First-principles data

According to N12, cubic IrPtCuAl (F4̄3m, #216) has an average volume per atom of 13.3 Å³ per atom.

At the PET-OMat-S (machine-learned potential) level, NiPt3Co4 (C222) shows a lowest Γ-point phonon frequency excluding acoustic modes (imaginary reported as negative) of 71.92 cm-1.